With HSE, we obtain for Ca on the W site in 2H-WTe2 (1 out of 8) a calculated energy gap between occupied and unoccupied states of 0.000 eV.
With DFT-LDA, we obtain for Hg6SSe5 in P1 a calculated energy gap between occupied and unoccupied states of 0.000 eV.
With r2SCAN+rVV10, we obtain for RbSnBi in P63mc a calculated energy gap between occupied and unoccupied states of 0.163 eV.
Calculations on Br on the Cl site in Tl2InTiCl6 in R-3 (1 out of 18) with HSE yield a calculated energy gap between occupied and unoccupied states of 2.595 eV, a cell spin magnetic moment of 3 μB and a highest spin moment of any atom of 0.873 μB.
With HSE, we obtain for Se on the P site in In3N2P in Cc (1 out of 6) a calculated energy gap between occupied and unoccupied states of 0.000 eV.
Calculations on Zn substituting for Ga (site 6 of 7) in Ga7As5Sb2 in R3m (14.3% Zn) with r2SCAN+rVV10 yield a calculated energy gap between occupied and unoccupied states of 0.000 eV.
With GGA-PBEsol, we obtain for Cd4Hg3Se2Te5 in P1 a calculated energy gap between occupied and unoccupied states of 0.000 eV.
With PBEsol+D3(BJ), we obtain for Bi3Sb3O3AsS5 in Cm (close pair) a calculated energy gap between occupied and unoccupied states of 0.000 eV.